First-principles data

crystal, symmetry, method, remark, result
orthorhombic BaNpO₃, "Pnma, No. 62", r2SCAN+U, -, mean atoms-in-molecules (AIM) basin volume for Ba 24.1 Å3; mean atoms-in-molecules (AIM) basin volume for Np 16.3 Å3; mean atoms-in-molecules (AIM) basin volume for O 15.1 Å3
tetragonal La₃Ti₂N₆, "I4/mmm, No. 139", DFT-r2SCAN, -, G-modulus 77.8 GPa; elastic modulus 201 GPa; Poisson ratio (ν) 0.29; density 6.19 g cm⁻³; bulk modulus of elasticity 163 GPa; universal anisotropic index 0.05
orthorhombic La₄Te₃S, "Cmmm, No. 65", r2SCAN+rVV10, -, ⟨ε2^inter⟩ (800–2500 nm) 24
Cr6Rh5Ir, Immm, DFT-r2SCAN, -, 3d orbital population per Cr atom (occupied states) 4.9; occupied Cr 3d band center relative to the Fermi level -1.98 eV; 4d orbital population per Rh atom (occupied states) 8.3; occupied Rh 4d band center relative to the Fermi level -2.85 eV; 5d orbital population per Ir atom (occupied states) 8.0; occupied Ir 5d band center relative to the Fermi level -3.20 eV
monoclinic Sc₃Zr₂TiN₆, "C2/m, No. 12", DFT-r2SCAN, -, imaginary part of the interband dielectric function at 3 eV 2.6; imaginary part of the interband dielectric function at 5 eV 5.9
tetragonal ThAsTe, "P4/nmm, No. 129", r2SCAN+rVV10, "metallic, and in good metals electrons carry most of the heat", "bulk-to-shear modulus ratio 2.10; longitudinal speed of sound 3.89 km/s; shear-wave speed cs 2.10 km/s; average sound speed v_avg 2.35 km/s; Debye temperature (ΘD) 232 K; κph,min 0.50 W/m·K"
tetragonal MnNiPdAl, "I4̄m2, No. 119", DFT-r2SCAN, -, reflectance at a wavelength of 450 nm 43 %; reflectance at a wavelength of 550 nm 48 %; reflectance at a wavelength of 633 nm 52 %; reflectance at a wavelength of 650 nm 53 %
HfCo, Cmcm, DFT-r2SCAN, -, maximum integrated spin magnetization within an atomic sphere 1.26 Bohr magnetons
orthorhombic LaPdSn₄, "Cmcm, No. 63", DFT-r2SCAN, -, volume per atom 25.8 Å³/atom
trigonal Sr₂AuIn₆, "P3̄m1, No. 164", DFT-r2SCAN, -, mean atoms-in-molecules (AIM) basin volume for Sr 21.0 Å3; mean atoms-in-molecules (AIM) basin volume for Au 29.1 Å3; mean atoms-in-molecules (AIM) basin volume for In 28.6 Å3
tetragonal Ti₃Fe₅, "P4/mmm, No. 123", DFT-r2SCAN, -, λ at the reflectance dip 530 nm; R at the reflectance dip 47 %
orthorhombic RbCoNp₂S₄, "Cmcm, No. 63", DFT-r2SCAN, -, 4p orbital population per Rb atom (occupied states) 6.0; occupied Rb 4p band center relative to the Fermi level -11.84 eV; 3d orbital population per Co atom (occupied states) 7.7; occupied Co 3d band center relative to the Fermi level -2.28 eV; 6d orbital population per Np atom (occupied states) 2.1; 5f orbital population per Np atom (occupied states) 4.2